Simulation summary

At the HSE06 hybrid DFT level, Li2UN2 (space group P-3m1) (remark: doubtful: it includes the strain energy of another functional's geometry) shows a formation energy of -1.1 eV/atom.
According to SOGGA, YSc2Ir3 (space group P4/mmm) (remark: doubtful) has an electronic density of states near the Fermi level (within about 0.2 eV) of 0.291 states/eV per atom.
At the DFT-LDA level, the (10-11) surface of ilmenite-type ZnGeO3 (space group R-3) (16.5 Å film) (remark: doubtful: it includes the strain energy of another functional's geometry) shows a surface energy γ of 1.9 J m-2.
At the HSE06 hybrid DFT level, Li substituting for Si (Li_{Si}) in AlB2-type yttrium disilicide (12.5% Li doping) shows an electronic density of states near the Fermi level (within about 0.4 eV) of 0.307 states/eV per atom.
At the MACE-MPA-0 (machine-learned potential) level, LuCuCoP2 (space group I-4m2) shows a formation energy of -0.8 eV/atom.
At the MS-B86bl level, ZrFeOs2B2 (space group Cmmm) shows a formation energy of -0.4 eV/atom.
According to r2SCAN+rVV10, MoBr2Cl2 (space group C2/m) has a net magnetization of 0.2 μB/atom.
At the SCAN+rVV10 level, La2Ir4RhGe3 (space group P-4m2) shows an electronic density of states near the Fermi level (within about 0.4 eV) of 0.531 states/eV per atom.
According to DFT (PBEsol), Pb3Sn2SeTe4 (space group Imm2) (remark: doubtful: the gap is so narrow that the bands may be inverted) has a conduction-band effective mass of 0.13 m0.
At the r2SCAN meta-GGA level, Cs2AgAuF6 (space group I4/mmm) shows a mh* (harmonic average over directions) of 1.065 m0.
According to HSE06 hybrid DFT, Cu substituting for Ni (Cu_{Ni}) in Sr2NiSi3 (space group Pmm2) (1 out of 4) has a substitution energy of 0.3 eV.
At the r2SCAN meta-GGA level, LaNbSi3 (space group P63/mmc) shows an electronic density of states near the Fermi level (within about 0.2 eV) of 0.482 states/eV per atom.
According to r2SCAN+SOC, Ca2Pd (space group P-62m) (remark: doubtful: it includes the strain energy of another functional's geometry) has a formation energy of -0.5 eV/atom.
At the HSE06+D3(BJ) level, a neutral Nb interstitial in NbTe5 (space group Cmcm) (36-atom cell) shows an electronic density of states near the Fermi level (within about 0.4 eV) of 0.231 states/eV per atom.
At the SevenNet-0 (machine-learned potential) level, a neutral Pu vacancy (V_{Pu}) in cubic Laves phase PuPt2 (24-atom host supercell, Pt-rich regime) shows an E_f of -3.1 eV.
According to DFT (PBEsol), a neutral Cu vacancy (V_{Cu}) in LaCu4P3 (space group P4/mmm) (32 atoms per supercell, pure elements as reference) has an E_f of 0.8 eV.